Computed values

Within DFT-r2SCAN, a Ga atom (neighbours O at 1.77, 1.79 and 1.88 Å; nearest metal Zn at 2.94 Å; 1.78 Å from the defect) at an O vacancy (charge +1; the missing O was bonded to 2 Ga and 1 Zn; nearest metals Ga at 1.8 Å, Ga at 1.8 Å, Zn at 2.4 Å, Ga at 3.9 Å and In at 3.9 Å) in amorphous InGaZnO4 (remark: not checked against measurements; a learned potential made the glass; this method's Ga and In couplings were 30 to 70% too small in two measured radicals; the isotropic part lacks core polarization; this form is never the stable one in HSE06) is found to have an isotropic hyperfine parameter for ⁶⁹Ga of 578 MHz, a gallium-69 principal hyperfine value of least magnitude of 527 MHz, a ⁶⁹Ga HFC tensor principal value of intermediate magnitude of 531 MHz and a principal ⁶⁹Ga HFCC (largest in magnitude) of 675 MHz.